DFT results

According to DFT (r2SCAN), the (101) face of MgPtAl2O6 [P-1] has an ionization potential of 5.8 eV.
According to hybrid DFT (HSE06), Na6Mg2Al2HfSnO12 [C2] has a calculated band gap with spin-orbit coupling of 5.38 eV.
According to DFT (r2SCAN), a H interstitial (H_i) in HfV2N3 [Immm] has a binding energy of one added H atom of -1.99 eV, a volume that one added H atom takes up of 5.5 Å³ and a change of the cell's net moment with one H atom added of 0.00 μB.
According to DFT (r2SCAN), KCdVO4 [Cmcm] has a formation energy of -2.2 eV/atom.
According to DFT (r2SCAN), Rh [R3m] has a magnetic moment of 0.0 μB/atom.
At the HSE06, as a correction to r2SCAN+rVV10 level, the (100) surface of CdSiN2 [Pna21] (against: water) shows an ionisation energy by HSE06 of 6.04 eV and an electron affinity by HSE06 of 3.04 eV.
According to DFT (r2SCAN), PaPdGa4Sn [P4/mmm] has a density of 8.95 g/cm³, an energy above competing phases of 14 meV/atom, a cohesive energy of 4.01 eV/atom and a states at Fermi level of 0.52 per eV per atom.
According to r2SCAN+rVV10, the (20-1) surface of Nb5S8 [C2/m] has a work function of 5.1 eV.
At the DFT (r2SCAN) level, the (110) face of AgPt2O6 [P4_2/mnm] shows a surface energy of 1.1 J/m2.
At the DFT (r2SCAN) level, Sr2CuSIF2 [P4/nmm] shows a density of 4.83 g/cm³, an energy above competing phases of 17 meV/atom and a cohesive energy of 4.57 eV/atom.
According to r2SCAN+rVV10, NaSn2O3(OH)3 [Cm] has a calculated band gap of 3.4 eV.
At the r2SCAN+rVV10 level, TiTa2Si6 [Cmcm] shows a magnetic moment of 0.0 μB/atom.
According to r2SCANh, Pb7PdTi16O40 [Amm2] has a formation energy of -2.8 eV/atom.
At the r2SCAN+rVV10 level, Pr32RuBi15Sb15Te [Pm-3m] shows a bulk modulus of 58 GPa.
At the hybrid DFT (HSE06) level, YBiSc2(BO3)4 [R-3] shows a calculated band gap with spin-orbit coupling of 4.57 eV.
According to hybrid DFT (HSE06), Na2ZnGeO4 [I-4] has a calculated band gap of 4.5 eV.
According to r2SCANh, PbGe7Si8S32 [P-4] has a formation energy of -0.6 eV/atom.
According to DFT (r2SCAN), the (101) surface of Nb3N [Pnma] has a surface energy of 2.5 J/m2.
At the r2SCAN+U+rVV10 level, the (0001) surface of Ni4TiGeRe4Te2O28 [P312] shows a semilocal ionisation energy of 9.21 eV and a semilocal electron affinity of 6.41 eV.
At the r2SCAN+U+rVV10 level, FeO(NO3) [Pna2_1] shows a largest atomic moment of 3.59 μB, a magnetisation of 0.00 T and a lead of parallel spins over the best other order of -301 meV per magnetic atom.
According to DFT (r2SCAN), Y6Ge2SiS14 [P3] has a formation energy of -1.7 eV/atom.
At the DFT (r2SCAN) level, wurtzite MgTe shows a shear modulus of 13 GPa and a Young's modulus of 35 GPa.
At the DFT (r2SCAN) level, the (110) face of Rh2MnSi [Fm-3m] shows a surface energy of 1.7 J/m2.
At the DFT (r2SCAN) level, the (110) surface of CuAu-ordered InAlAs2 [P-4m2] shows a surface energy of 0.9 J/m2.